Calculated properties

Q: What does transition-state theory on optB88-vdW//r2SCAN+rVV10 (no better than guessing on published processes) give for the initial uptake of bis(ethylcyclopentadienyl)ruthenium after the inhibitor pivalic acid (100 Pa; a full layer wherever it stays) on clean TiN(100) versus NH2/NH-terminated amorphous Si3N4 (4.3 and 4.3 nm⁻², respectively) (p_precursor = 10 Pa) (remark: r2SCAN+rVV10 missed its lab check on sticking probabilities; first steps on ideal surfaces, not a film's selectivity; one patch of a glass that a learned potential made; the limits are for a further step that takes 1 s or no time; the slab has a lower form; this approach missed its lab check on selectivity; uptake on Si3N4 may be too low; uptake on TiN(100) may be too low)?
A: The lower-bound log₁₀ uptake-rate ratio, TiN(100)/Si3N4, at 150 °C is 72.3, the lower-bound log₁₀ uptake-rate ratio, TiN(100)/Si3N4, at 250 °C is 58.5, the lower-bound log₁₀ uptake-rate ratio, TiN(100)/Si3N4, at 350 °C is 49.2, the log10 of the TiN(100)/Si3N4 uptake rate ratio, upper limit, at 150 °C is 78.7, the log10 of the TiN(100)/Si3N4 uptake rate ratio, upper limit, at 250 °C is 63.7 and the log10 of the TiN(100)/Si3N4 uptake rate ratio, upper limit, at 350 °C is 53.6.